First-principles data

formula	space group	theory	result
Rb₃Mg₂PbBi₃	P2/c, no. 13	r²SCAN+rVV10	formation enthalpy -0.50 eV/atom
Ag2TaNbS4	P3m1	r²SCAN+rVV10	total magnetic moment per atom 0.00 μ_B/atom
Th₃Mn₂Co₂Si₄	Immm, no. 71	r²SCAN	largest atomic magnetic moment 3.53 μ_B; magnetisation μ_0M 0.00 T; absolute spin polarisation at the Fermi level 0.0 %; ferromagnetic stabilization energy relative to the lowest competing magnetic order -129.3 meV per magnetic atom
Zn3Be2O5	P21	GGA-PBE	mean atomic volume 9.8 Å^3/atom
VO	P6₃/mmc, no. 194	HSE	calculated E_g^dir 3.50 eV
Na₂MnIrO₆	R3, no. 146	r²SCAN	largest atomic magnetic moment 2.42 μ_B; magnetisation μ_0M 0.00 T
Cs3BiCl6	P21/c	r²SCAN	optical dielectric constant calculated with r2SCAN 2.76
elpasolite-type Rb₂NaAlF₆	-	r²SCAN0	formation enthalpy -3.54 eV/atom